crystal	space group	case	functional	formation energy in BEEF-vdW [eV per atom]	spread of the formation energy over BEEF-vdW's ensemble [eV per atom]	spread of the energy above the mixture of its competing phases [meV per atom]	share of the ensemble in which it lies below the mixture of its competing phases [%]
Ag₉Li₃Te₂	P-3, no. 147	compare: mixture	BEEF-vdW	-0.294	0.038	14	0.00
majindeite (Mg₂Mo₃O₈)	-	compare: mixture	BEEF-vdW	-2.223	0.275	43	100
Ni₄Sb₂Sr	I4/mcm, no. 140	compare: mixture	BEEF-vdW	-0.343	0.108	65	50
AlFe₄SbTi₂	P4/mmm, no. 123	compare: mixture	BEEF-vdW	-0.361	0.067	57	93